DFT results

Formula, Symmetry, Functional, Remark, Formation energy [eV per atom]
Ag2Sb, Fm-3m, DFT-r2SCAN, -, 0.11
orthorhombic Al₅MoTi₂, "Pmmm, #47", DFT-r2SCAN, -, -0.39
rhombohedral PbCd₃SeTe₃, "R3m, #160", PET-OMAD-S (machine-learned potential), -, -0.33
tetragonal Cu₂LaP₂, "I4/mmm, #139", SCAN, -, -0.82
orthorhombic AlInMgO₄, "Imma, #74", r2SCAN+D3(BJ), -, -2.66
tetragonal Ba₄Se₃Te, "I4/mmm, #139", PET-MAD-S 1.6+D3(BJ) (machine-learned potential), -, -2.36
tetragonal Hg₅S₂SeTe₂, "I4̄m2, #119", DFT-r2SCAN, -, -0.20
orthorhombic MoNbTi, "Imma, #74", DFT-HSE06, doubtful: it includes the strain energy of another functional's geometry, 0.09
orthorhombic Al₅Nb₃, "Cmmm, #65", DFT-PBEsol, -, -0.31
monoclinic Ge₆S₃Se₂Te, "C2/m, #12", PET-MAD-S 1.6 (machine-learned potential), -, -0.14
monoclinic CdCa₂I₆, "C2/m, #12", HSE06+D3(BJ), -, -1.76
trigonal Zn₅Mg₃S₈, "P3m1, #156", DFT-PBEsol, -, -1.04